First-principles data

PET-MAD-S 1.6+D3(BJ) (machine-learned potential) run on Al2SeS in P-6m2, neutral Se-on-S antisite, 32-atom cell, from the pure elements finished: formation enthalpy = 0.49 eV
PBE+D3 run on GeSiN2O in Cm, No. 8, (010) facet, 9.0 Å thick film finished: calculated lowest direct bandgap = 1.913 eV
DFT (PBEsol) run on K4NaCl5 in I4/m, neutral K vacancy, 30-atom cell finished: net magnetic moment of the simulation cell (spin only) = 0.987 μB, largest local spin magnetic moment μ_spin = 0.074 μB
DFT (PBEsol) run on rock salt lead telluride, neutral Li interstitial (Li(i)), supercell size: 32 atoms, chemical potential limit: Pb-rich finished: formation enthalpy = -0.29 eV
PET-OMAD-S (machine-learned potential) run on TaW2 in Fmmm, No. 69 finished: E_form = -0.04 eV atom⁻¹
DFT-LDA run on zinc zirconate (ZnZrO3) in R3c, No. 161, (11-20) facet, 5.3 Å thick film (remark: doubtful: it includes the strain energy of another functional's geometry) finished: surface energy = 1.67 J m⁻²
DFT (PBEsol) run on Ga2AlP2As in P3m1, No. 156, neutral interstitial Ga (Ga(i)), supercell size: 24 atoms finished: max. displacement of host atoms = 0.184 Å
DFT (PBEsol) run on CdMgSSe in P3m1, No. 156, (11-20) facet, 6.3 Å thick film finished: IP = 6.15 eV
PBE+D3(BJ) run on ScSbTe3 in P2/m, No. 10, two-dimensional structure, 3L finished: average nearest-neighbour interatomic distance = 2.912 Å, thickness between the outermost atoms = 27.37 Å, average layer-to-layer distance = 10.07 Å
r2SCAN meta-GGA run on HfTiO4 in C2/m, (001) surface, 21.6 Å film finished: EA = 3.44 eV
EAM (force field) run on CoPtAuCu in Pmm2, No. 25, (110) facet, 4.4 Å thick film finished: surface energy = 1.77 J m⁻²
DFT (PBE) run on AlGaPSb in Pm, No. 6 finished: cell parameter a = 7.173 Å, b-axis lattice constant = 4.147 Å, cell parameter along the c axis = 7.206 Å, volumetric mass density = 4.094 g/cm^3, average nearest-neighbour interatomic distance = 2.466 Å, lattice angle β of the conventional cell = 109.3 °
revPBE run on 1T-chromium ditelluride, two-dimensional structure, 4L finished: DOS within ~0.2 eV of E_F = 0.524 states/eV per atom, near-E_F spin polarization = 48.88 %, largest local spin magnetic moment μ_spin = 2.730 μB
MACE-MPA-0+D3(BJ) (machine-learned potential) run on Rb2Sn2O3 in R-3m, No. 166 finished: E_form = -1.61 eV atom⁻¹
DFT (PBE) run on SnGeSi in P3m1, No. 156 (remark: doubtful) finished: DOS within ~0.2 eV of E_F = 0.031 states/eV per atom
DFT (PBE) run on TaN in P-62m, (10-10) surface, 12.1 Å film finished: WF = 4.39 eV; vs experimental value: TaN (phase not stated): work function = 4.3 eV (film, approximate, gate metal)
DFT-LDA run on NiAl in R-3m, neutral C interstitial, 32-atom cell, Ni-rich (remark: doubtful: it includes the strain energy of another functional's geometry) finished: formation enthalpy = 1.17 eV
DFT-LDA run on GeSi3 in Cmcm, neutral Si vacancy (next to 1 Ge and 3 Si), 32-atom cell, Si-rich (remark: doubtful: it includes the strain energy of another functional's geometry) finished: formation enthalpy = 3.29 eV
DFT (PBE) run on Sc2AlN3 in Immm, No. 71 finished: volume = 10.6 Å³/atom
r2SCAN meta-GGA run on defect chalcopyrite cadmium indium selenide (remark: doubtful: it includes the strain energy of another functional's geometry) finished: E_form = -0.73 eV atom⁻¹
DFT (PBEsol) run on CdHgZn2S4 in Cm, No. 8, (010) facet, 9.9 Å thick film finished: surface energy = 0.31 J m⁻²
PET-MAD-S 1.6+D3(BJ) (machine-learned potential) run on wurtzite mercury selenide in P63mc, No. 186, (11-20) facet, 6.6 Å thick film finished: surface energy = 0.32 J m⁻²
DFT (PBEsol) run on chalcopyrite AgGaS2 in I-42d, (110) surface, 6.1 Å film finished: IP = 6.03 eV
DFT (PBEsol) run on ZnGeN2 in P3m1, (11-20) surface, 9.6 Å film (remark: doubtful: it includes the strain energy of another functional's geometry) finished: surface energy = 1.20 J m⁻²